First-principles data

(11-20)-oriented CuMgAs surface (space group P6_3mc), 6.1 Å film by mTASK => theoretical minimum direct energy gap 0.789 eV
CeSrI4 (space group C2/c), Lu_Sr center, 1 in 4 by DFT (PBEsol) => a-axis length 9.954 Å, b-axis length 14.77 Å, lattice parameter c 7.400 Å, mean distance between the dopant and its 8 nearest neighbours 3.307 Å, ΔV_atom/V_atom -1.238 %
TcAg2I6 (space group R-3), ultrathin sheet, 1 layer by hybrid DFT (HSE06) => N(E) within ~0.2 eV of EF 0.934 states/eV per atom
NbNi2Al (space group P4/mmm), (110) surface, 9.8 Å film by optB88-vdW (remark: doubtful: it includes the strain energy of another functional's geometry) => surface energy 2.15 J/m²
(101)-oriented Y3CBi surface (space group P4/mbm), 7.9 Å film by vdW-DF-C09 => E_vac − EF 2.20 eV
(11-20)-oriented GaV2C surface (space group R-3m), 4.4 Å film by DFT (r2SCAN) => E_vac − EF 4.17 eV
(0001)-oriented Ga3Cu3Pd surface (space group P6_3/m), 10.4 Å film by DFT (r2SCAN) => surface energy 1.04 J/m²
BeMgSi2AsP3 (space group P1) by DFT (r2SCAN) => density ρ 2.769 g/cm3, average nearest-neighbor distance ⟨dNN⟩ 2.277 Å, a-axis length 5.403 Å, b-axis length 5.431 Å, lattice parameter c 6.473 Å, average distance from As to its 4 nearest neighbors 2.386 Å
W2NbS3Se3 (space group P3m1), V_Se[0] center (site 1 of 3), 36-atom cell, from the pure elements by hybrid DFT (HSE06) (remark: doubtful: it includes the strain energy of another functional's geometry) => formation energy E_f 1.78 eV
AlFeSr2O6 (space group P4/mmm), Ge_Al center, 1 in 4 by r2SCAN+rVV10 => maximum spin magnetic moment on a single atom 2.889 μ_B
(001)-oriented RhSbS surface (space group P2_13), 12.0 Å film by DFT (PBEsol) => VBM depth below vacuum 4.88 eV
Ta2SnTe6 (space group P-1) by r2SCAN+D3(BJ) => N(E) within ~0.4 eV of EF 0.474 states/eV per atom
RuMgLi2O4 (space group P2/m) by DFT (PBEsol) => N(E) within ~0.4 eV of EF 0.314 states/eV per atom, degree of spin polarisation around EF -70.27 %, maximum spin magnetic moment on a single atom 1.232 μ_B
(100)-oriented PrKTe4 surface (space group P4/nbm), 10.2 Å film by DFT (PBEsol) => average nearest-neighbor distance ⟨dNN⟩ 2.994 Å, film thickness (nucleus to nucleus) 8.702 Å, minimum atomic pair distance r_min 2.800 Å
AlZn3Pd4Sr2 (space group P-4m2) by DFT (r2SCAN) => a-axis length 4.310 Å, lattice parameter c 10.57 Å
(10-11)-oriented Co6Ti7 surface (space group R-3m), 4.2 Å film by MEAM (force field) (remark: doubtful: this method may have relaxed the cell to another structure than the given one) => surface energy 2.53 J/m²